DFT results

Experimentally, Ga2O3 (β, C2/m) has a thermal conductivity of 21 W/(m K). Within Boltzmann equation in r2SCAN+U, corundum-type Ga2O3 is found to have a wave-like tunneling fraction of the lattice thermal conductivity at 300 K from the Boltzmann transport equation with r2SCAN+U of 3.48 %, a κ_lat anisotropy ratio (max/min) at 300 K from BTE calculations using r2SCAN with a Hubbard U correction of 1.19, a lattice thermal conductivity along the least conductive direction at 300 K (BTE, r2SCAN+U) of 14.33 W/m-K, an average phonon linewidth-to-frequency ratio at 300 K from the Boltzmann transport equation with r2SCAN+U of 1.95 % and a mean phonon thermal conductivity κ_ph at 300 K calculated using r2SCAN with a Hubbard U correction of 15.21 W/m-K.

Cu4Mo5O17 (space group P-1, #2) was studied in Boltzmann equation in r2SCAN+U, where its wave-like tunneling fraction of the lattice thermal conductivity at 300 K from the Boltzmann transport equation with r2SCAN+U equals 40.90 %, its κ_lat anisotropy ratio (max/min) at 300 K from BTE calculations using r2SCAN with a Hubbard U correction equals 1.38, its lattice thermal conductivity along the least conductive direction at 300 K (BTE, r2SCAN+U) equals 0.97 W/m-K, its average phonon linewidth-to-frequency ratio at 300 K from the Boltzmann transport equation with r2SCAN+U equals 5.45 % and its r2SCAN+U direction-averaged lattice thermal conductivity κ_L for 20 nm grains at 300 K equals 0.798 W/m-K.

Cr4O(PO4)2 (space group P21/c, #14) was studied in Boltzmann equation in r2SCAN+U, where its wave-like tunneling fraction of the lattice thermal conductivity at 300 K from the Boltzmann transport equation with r2SCAN+U equals 16.77 % and its average phonon linewidth-to-frequency ratio at 300 K from the Boltzmann transport equation with r2SCAN+U equals 2.23 %.

GdMoO4F (space group P21/c) was studied in Boltzmann equation in r2SCAN+U, where its wave-like tunneling fraction of the lattice thermal conductivity at 300 K from the Boltzmann transport equation with r2SCAN+U equals 16.79 % and its average phonon linewidth-to-frequency ratio at 300 K from the Boltzmann transport equation with r2SCAN+U equals 3.43 %.

CaAg2O4 (space group I41/a, #88) was studied in Boltzmann equation in r2SCAN+U, where its wave-like tunneling fraction of the lattice thermal conductivity at 300 K from the Boltzmann transport equation with r2SCAN+U equals 2.66 %, its κ_lat anisotropy ratio (max/min) at 300 K from BTE calculations using r2SCAN with a Hubbard U correction equals 1.12, its lattice thermal conductivity along the least conductive direction at 300 K (BTE, r2SCAN+U) equals 10.93 W/m-K, its average phonon linewidth-to-frequency ratio at 300 K from the Boltzmann transport equation with r2SCAN+U equals 1.10 % and its mean phonon thermal conductivity κ_ph at 300 K calculated using r2SCAN with a Hubbard U correction equals 11.4 W/m-K.

InMoO3 (space group P-1, #2) was studied in Boltzmann equation in r2SCAN+U, where its wave-like tunneling fraction of the lattice thermal conductivity at 300 K from the Boltzmann transport equation with r2SCAN+U equals 8.31 % and its mean phonon Γ/ω (r2SCAN+U, 300 K) equals 2.0 %.

NaNiIO6 (space group P312, #149) was studied in Boltzmann equation in r2SCAN+U, where its wave-like tunneling fraction of the lattice thermal conductivity at 300 K from the Boltzmann transport equation with r2SCAN+U equals 1.29 %, its κ_lat anisotropy ratio (max/min) at 300 K from BTE calculations using r2SCAN with a Hubbard U correction equals 11.82, its lattice thermal conductivity along the least conductive direction at 300 K (BTE, r2SCAN+U) equals 1.59 W/m-K, its average phonon linewidth-to-frequency ratio at 300 K from the Boltzmann transport equation with r2SCAN+U equals 1.07 % and its κ_l,avg (300 K, phonon BTE, r2SCAN+U) equals 13.02 W/m-K.

Within Boltzmann equation in r2SCAN+U, MgMn2Rh2O8 (space group Imm2, #44) is found to have a wave-like tunneling fraction of the lattice thermal conductivity at 300 K from the Boltzmann transport equation with r2SCAN+U of 0.50 % and an average phonon linewidth-to-frequency ratio at 300 K from the Boltzmann transport equation with r2SCAN+U of 0.49 %.

TiSn2O6 (space group P42/mnm, #136) was studied in Boltzmann equation in r2SCAN+U+rVV10, where its wave-like tunneling fraction of the lattice thermal conductivity at 300 K from the Boltzmann transport equation with r2SCAN+U equals 2.44 %, its lattice thermal conductivity along the least conductive direction at 300 K (BTE, r2SCAN+U) equals 20.81 W/m-K, its κ_lat anisotropy ratio (max/min) at 300 K from BTE calculations using r2SCAN with a Hubbard U correction equals 1.20, its average phonon linewidth-to-frequency ratio at 300 K from the Boltzmann transport equation with r2SCAN+U equals 1.24 % and its orientation-averaged phonon thermal conductivity at 300 K calculated with vdW-corrected r²SCAN+U equals 22.2 W/m-K.

Within Boltzmann equation in r2SCAN+U, NiGe(BO3)2 (space group R-3, #148) is found to have a wave-like tunneling fraction of the lattice thermal conductivity at 300 K from the Boltzmann transport equation with r2SCAN+U of 1.00 % and an average phonon linewidth-to-frequency ratio at 300 K from the Boltzmann transport equation with r2SCAN+U of 0.80 %.

Within Boltzmann equation in r2SCAN+U, Ba4Ag2O7 (space group P21/c) is found to have a wave-like tunneling fraction of the lattice thermal conductivity at 300 K from the Boltzmann transport equation with r2SCAN+U of 19.74 %, a κ_lat anisotropy ratio (max/min) at 300 K from BTE calculations using r2SCAN with a Hubbard U correction of 1.35, a lattice thermal conductivity along the least conductive direction at 300 K (BTE, r2SCAN+U) of 1.51 W/m-K, a mean phonon Γ/ω (r2SCAN+U, 300 K) of 6.4 % and a mean phonon thermal conductivity κ_ph at 300 K calculated using r2SCAN with a Hubbard U correction of 1.70 W/m-K.

Within Boltzmann equation in r2SCAN+U, spiroffite-type Co2Te3O8 is found to have a wave-like tunneling fraction of the lattice thermal conductivity at 300 K from the Boltzmann transport equation with r2SCAN+U of 15.18 % and an average phonon linewidth-to-frequency ratio at 300 K from the Boltzmann transport equation with r2SCAN+U of 2.77 %.